{"compound": "ScAl", "space_group": "Pm-3m", "system": "Co diffusion via vacancies, on Al's site, paired with a vacancy of Al", "method": "DFT (r2SCAN)", "remark": "not checked against measurements; the whole cell distorts, so it may depend on the cell's size; an upper bound; activation energies built on it missed their lab check", "migration energy for three-dimensional diffusion [eV]": 2.79, "highest saddle-point energy for solute jumps, relative to the most stable solute–vacancy pair [eV]": 2.37}
{"compound": "cubic scandia", "system": "Ag(i) diffusion, path: the lowest for long-range travel, charge +1", "method": "DFT-PBEsol", "remark": "not checked against measurements", "diffusion energy barrier [eV]": 1.13}